First-principles data

MgIn2Te4 (P-42m); r2SCAN+rVV10; energy above the hull (EAH): 0.0 meV/atom; cohesive energy: 3.05 eV atom⁻¹; ρ_calc: 5.16 g/cm3; ΔEf with SOC: -0.597 eV atom⁻¹; vs measured: MgIn2Te4 (β-Cu2HgI4 type, I-42m): density 5.39 g/cm³